First-principles data

Task: estimate the DD-PBE0 result for oxygen vacancy in amorphous In–Ga–Zn–O (In:Ga:Zn = 3:2:1) (remark: a learned potential made the glass; not checked against measurements).
Answer: standard deviation over samples of the long-range migration barrier from the deepest site, charge +2 0.16 eV